## ScGaO3 [R-3]
DFT-r2SCAN results
shear modulus: 87 GPa
Young's modulus: 230 GPa

## MgCoGaO4 [Imma]
DFT-r2SCAN results
shear modulus: 101 GPa
Young's modulus: 262 GPa

## WMo3 [Fm-3m]
DFT-r2SCAN results
shear modulus: 136 GPa
Young's modulus: 352 GPa

## CsHf10CoZn3Bi4 [P4mm]
DFT-r2SCAN results
shear modulus: 26 GPa
Young's modulus: 68 GPa

## LaWO4Cl [P21/c]
DFT-r2SCAN results
shear modulus: 16 GPa
Young's modulus: 39 GPa

## Li2HgIn2S5 [Cm]
DFT-r2SCAN results
shear modulus: 17 GPa
Young's modulus: 44 GPa

## Sr3Se2Br2 [R-3m]
r2SCAN+rVV10 results
shear modulus: 14 GPa
Young's modulus: 34 GPa

## Be3SiPS2Cl3 [I212121]
r2SCAN+rVV10 results
shear modulus: 32 GPa
Young's modulus: 75 GPa

## Ti4AlSn2N2 [P-6m2]
DFT-r2SCAN results
shear modulus: 82 GPa
Young's modulus: 204 GPa

## Co2Zn11 [I-43m]
DFT-r2SCAN results
shear modulus: 56 GPa
Young's modulus: 145 GPa

## Ca6RuO8 [Fm-3m]
DFT-r2SCAN results
shear modulus: 71 GPa
Young's modulus: 176 GPa

## ErHfN2 [P63/mmc]
DFT-r2SCAN results
shear modulus: 143 GPa
Young's modulus: 354 GPa

## NaLi3Cd2In4S10 [P21]
r2SCAN+rVV10 results
shear modulus: 15 GPa
Young's modulus: 40 GPa

## VMoC [P3m1]
DFT-r2SCAN results
shear modulus: 153 GPa
Young's modulus: 383 GPa

## LaNb7Cr16 [P-43m]
DFT-r2SCAN results
shear modulus: 51 GPa
Young's modulus: 119 GPa

## Mg2Ti3Pt23 [P2/m]
DFT-r2SCAN results
shear modulus: 81 GPa
Young's modulus: 217 GPa